Computed values

r2SCAN+rVV10 gives rhombohedral Li4PrZnSb3 (R3m) a density ρ of 4.90 g/cm³ and an energy relative to competing phases of 31 meV per atom.
a learned potential, on a structure that the potential relaxed and DFT didn't predicts that rhombohedral LiY2SbO6 (R3) has a volume of the MLFF-optimized structure without DFT optimization of 12.47 Å³/atom, a formation energy from a machine-learning potential on its own relaxed structure without DFT relaxation of -2.954 eV atom⁻¹ and a machine-learned force field energy above the hull of competing phases (MLFF-optimised geometry, not optimised by DFT) of 86 meV per atom.
r2SCAN gives rhombohedral Hf2W3Al (R-3m) an average volume per atom of 17.8 Å³/atom.
r2SCAN predicts that tetragonal Hf3Ni2 (P4/mbm) has an average volume per atom of 17.1 Å³/atom.
HSE06 gives orthorhombic RbNa2H3 (Immm) a calculated direct band gap of 4.17 eV.
r2SCAN predicts that tetragonal LaPd2Ge2 (I4/mmm) has a formation energy of -0.87 eV atom⁻¹.
HSE06 gives NaTlPbO2 (P21/m) a calculated band gap of 1.96 eV.
r2SCAN+U predicts that trigonal Cr2ZrO8 (P-3m1) has a net magnetization of 0.00 μ_B/atom.
HSE06 gives orthorhombic CsAlTiO4 (Imm2) a calculated direct band gap of 5.84 eV.
r2SCAN gives cubic NaGdRhH6 (F-43m) a formation energy of -0.51 eV atom⁻¹.
PBE0 gives monoclinic Mg5CoO6 (C2/m) a DFT-PBE0 energy gap E_g of 5.30 eV.
DD-r2SCANH gives rhombohedral ordered Na0.5Li0.5MgF3 (R3) a calculated band gap of 13.89 eV.